Calculated properties

NbW4Si10 (#139); r2SCAN; bulk modulus 223 GPa
(110) La3As4 surface (#220); r2SCAN (remark: perhaps lowered by a distortion); surface energy 0.5 J/m2
Al2TeSe2 (I41md); r2SCAN; bulk modulus 27 GPa
Ag2ZrTeO6 (R-3); r2SCAN; shear modulus 74 GPa; Young's modulus 195 GPa
magnesium silicide (Mg2Si) (#225); QSGW with the vertex; band gap by QSGW with the vertex 0.75 eV; least direct gap by QSGW with the vertex 2.46 eV [observed: band gap 0.77 eV (antifluorite, 0 K, indirect), smallest direct gap 2.27 eV (antifluorite, E0 transition at k = 0, tentative assignment, electroreflectance)]
Ca2Pd2Ga (#15); r2SCAN; density 5.65 g/cm³; energy above competing phases -36 meV/atom; cohesive energy 3.84 eV/atom; states at Fermi level 0.23 per eV per atom
TlBiS2 (R-3m); HSE06; calculated band gap 1.0 eV [observed: band gap 0.4 eV]
Mg24CdZn4Ni3O32 (#139); r2SCAN+U; shear modulus 119 GPa; Young's modulus 290 GPa